DFT results

TiO2 (No. 180) / PBEsol / CBM effective mass 1.15 m_e; vs measured: TiO2 (anatase, I41/amd): electron mass = 1 m_e (approximate)
Al3As2Sb (P3m1), +1.5% uniaxial strain along [0001], other dimensions held / PBEsol / E(ε) − E(0) 2.126 meV per atom / uniaxial stress σ (positive in tension) 1.857 GPa
Ni3Zn3Ge2 (No. 6) / PET-OMat-S (machine-learned potential) (remark: without LO-TO splitting) / maximum zone-center phonon frequency (no LO-TO splitting) 230 cm-1
Fe2ZrWO8 (No. 38) / PBE (remark: not the ground state) / formation enthalpy -1.89 eV atom⁻¹
ordered W0.5Mo0.5Te2 (No. 164) / rev-vdW-DF2 / lattice parameter a 3.535 Å / c-axis length 28.18 Å / ρ_calc 8.607 g/cm³ / mean nearest-neighbour (NN) spacing 2.734 Å
HfTiSiGe (No. 6), -2% biaxial strain in the (001) plane / MACE-MPA-0 (machine-learned potential) / E(ε) − E(0) 10.80 meV per atom / mean biaxial stress (tension positive) -5.231 GPa
ordered Zr0.25Ti0.75Si (No. 6) / PET-OMat-S (machine-learned potential) / formation enthalpy -0.79 eV atom⁻¹
BaSrZr2O6 (Amm2) / PBEsol / mean atomic volume 14.4 Å³ per atom
TaSiC2 (P63mc), +0.75% biaxial strain in the (0001) plane / PET-MAD-S 1.6 (machine-learned potential) / mean atomic volume 12.4 Å³ per atom
ordered Si0.5Ge0.4Sn0.1 (No. 160), -1.6% biaxial strain in the (0001) plane / PBE / mean atomic volume 22.5 Å³ per atom
RhCu3Al8 (No. 5), +2.4% biaxial strain in the (001) plane, other dimensions held / LDA / DOS within ~0.4 eV of EF 0.376 states/eV per atom / E(ε) − E(0) 12.95 meV per atom / mean biaxial stress (tension positive) 5.740 GPa
CsAuBr2Cl (No. 8), at 1.5 GPa / PBEsol / maximum first-shell Cl–neighbour separation r_max 2.367 Å / ΔV/V0 -6.691 %